Ta at the Σ9 (114)[1-10] symmetric tilt grain boundary in fcc Cu, substituting on the most compressed Cu site, one solute atom per 1.08 nm²
functional: DFT-r2SCAN
remark: this method missed its lab check
segregation energy from a substitutional site in bulk Cu (negative if bound): 0.10 eV